CdF$_6$Tl$_2$Zn (space group P4/mmm, #123) by B3PW91 -> theoretical smallest valence-to-conduction band gap at the same k-point 5.535 eV
Cd2GeSiSb4 (space group I-4), at 3 GPa by HISS -> theoretical smallest valence-to-conduction band gap at the same k-point 1.209 eV